STF-type SiO2 at 330 K and 1.5 bar (10% SF6 in N2) was studied in PBE-D4, where its selectivity S equals 1300.